Calculated properties

An Y(La) center in La2Ni9Si (space group No. 65) (substitution level 1/6) was studied in rev-vdW-DF2 (remark: doubtful: it includes the strain energy of another functional's geometry), where its substitution energy equals -0.50 eV.